Calculated properties

According to r²SCAN+rVV10, monoclinic WCaSr2O6 has an elongation of the equilibrium crystal habit of 1.02, a flatness of the crystal's equilibrium form of 1.01, a largest {hkl} Wulff area fraction of 19 %, a weighted surface energy of the Wulff shape of 1.34 J m⁻², an E_f of a 5 nm nanoparticle of -2.970 eV atom⁻¹ and a Wulff crystal sphericity of 0.96.